Calculated properties

[r²SCAN+rVV10] CoGe2(201) [Cmce]/NdS(100) [Fm-3m] interface: work of separation = 1.58 J/m^2, minimum distance across the interface d_min = 2.71 Å, contact potential difference Φ(CoGe2) − Φ(NdS) = 2.47 eV
[r²SCAN+rVV10] Mo2N(001) [I4_1/amd]/Cs2P3(001) [Fmmm] interface (remark: this method failed a lab check: work of separation): work of separation = 0.30 J/m^2
[r²SCAN+rVV10] CoSi2(111) [Fm-3m]/RbLuO2(10-14) [R-3m] interface (remark: this method failed a lab check: work of separation): work of separation = 1.11 J/m^2
[r²SCAN+rVV10] ZrO2(110) [Fm-3m]/TaON(100) [P2_1/c] interface: work of separation = 1.54 J/m^2, minimum distance across the interface d_min = 1.83 Å, interfacial dipole = -0.68 eV